Simulation summary

Compound & Symmetry & Case & Theory & Energy relative to the unstrained cell [meV/atom] & Shear stress [GPa] \\
\hline
rhombohedral Sb2Te3 & R-3m & +1.2% shear strain between [11-20] and [0001] & r2SCAN+D3(BJ) & 0.306 & 0.250 \\